Simulation summary

Mn3WO6 (R-3), (11-20)-oriented surface by r2SCAN+U+rVV10 → surface formation energy 1.06 J m⁻²
K3Au4 (Cmcm) by DFT-r2SCAN → D_calc 7.44 g/cm³, decomposition energy ΔEd (compound minus competing phases) 22 meV per atom, cohesive energy Ec 2.65 eV per atom, Fermi-level density of states 0.23 per eV per atom
CaHg7Zn8S16 (P1) by r2SCANh → calculated bandgap 1.63 eV
Zr4AlC2 (Cmcm), H_i center by DFT-PBEsol → binding energy for single-H insertion 1.14 eV, relaxation volume Ω_rel of an interstitial hydrogen atom 1.6 Å³, change in total magnetic moment of the cell on adding one H atom 0.00 Bohr magnetons
Ca2Pt3O8 (C2/m) by DFT-HSE06 → calculated smallest valence-to-conduction band separation at the same k-point 3.28 eV
anti-K2NiF4-type K4OBr2 by r2SCAN+rVV10 → D_calc 2.60 g/cm³, decomposition energy ΔEd (compound minus competing phases) 2 meV per atom, cohesive energy Ec 3.01 eV per atom
CrTi2O6 (P-31m) by r2SCAN+U+rVV10 → volume 9.9 Å³/atom
Pa3Pd7P4 (C2/m), (1 1 2)-oriented surface by DFT-r2SCAN → surface formation energy 1.16 J m⁻²